Calculated properties

Formula  Space group  Case  Method  Remark  Result
MgScSe2 (magnesium scandium selenide)  R3m, no. 160  -  r2SCAN meta-GGA  -  electronic density of states near the Fermi level (within about 0.4 eV) 0.511 states/eV per atom
CaHOAt  C2/m  (010) surface, 8.3 Å film  HSE06 hybrid DFT  -  ionization energy 6.2 eV
YIn3Te4 (yttrium indium telluride)  R-3m, no. 166  neutral Vac_Y center, supercell of 32 atoms  r2SCAN meta-GGA  -  mean radial shift ⟨Δr⟩ of the defect's first neighbours (negative if inward) 0.099 Å; maximum displacement of a host atom from its unrelaxed position 0.450 Å
SrAgCrTe3  P21/m  -  r2SCAN meta-GGA  -  largest atomic spin magnetic moment 3.387 Bohr magnetons
Ga2Ti2O7 (gallium titanium oxide)  P2_1/c, no. 14  (010)-oriented surface, t_film = 4.9 Å  HSE06 hybrid DFT  -  conduction band minimum below the vacuum level 3.5 eV
Sc2MnNi3 intermetallic  P6_3/mmc, no. 194  -  SCAN+rVV10  -  electronic density of states near the Fermi level (within about 0.4 eV) 0.651 states/eV per atom; near-E_F spin polarization -15.08 %; largest atomic spin magnetic moment 3.353 Bohr magnetons
RhMnSe4  P-1  -  BEEF-vdW  -  calculated band-gap energy 0.0 eV
MgHfSb (magnesium hafnium antimonide)  P4/nmm, no. 129  (001)-oriented surface, t_film = 14.7 Å  HSE06 hybrid DFT  -  calculated band-gap energy 0.0 eV
BrHHfSe  R3m, no. 160  two-dimensional structure, 2L  DFT-LDA  doubtful  ionization energy 6.3 eV
Ga2SSe2  Cm, no. 8  (010)-oriented surface, t_film = 7.5 Å  optPBE-vdW  -  conduction band minimum below the vacuum level 4.0 eV
Ge2LuO7Y  C2, no. 5  -  DD-RSH-CAM  -  calculated largest E_g near the Fermi energy 7.710 eV; calculated energy separation between the highest filled and lowest empty states 7.710 eV
CaAuGa intermetallic  Imm2, no. 44  -  PET-OMat-S (machine-learned potential)  -  wavenumber of the lowest-lying optical phonon at the Brillouin zone centre (negative if imaginary) 54.65 cm^-1